DFT results

Task: estimate the r2SCAN-D4//ωB97X-D3(BJ) result for the reactant complex of the gas-phase abstraction Al(CH3CH(CH3)O)(CH3)2 + F → Al(CH3CH(CH3)O)(CH2)(CH3) + HF (calculated as a doublet) (remark: not checked against measurements).
Answer: enthalpy at 298 K relative to the separated reactants -369.1 kJ/mol

Q: What does PBE0-D3(BJ)//ωB97X-D3(BJ) give for an intermediate of the gas-phase ligand exchange RuCl2(CO)3 + Al(CH3)3 → Ru(CH3)Cl(CO)3 + Al(CH3)2Cl (singlet, with both the old and the new bonds) (remark: not checked against measurements)?
A: The enthalpy at 298 K relative to the separated reactants is -161.1 kJ/mol.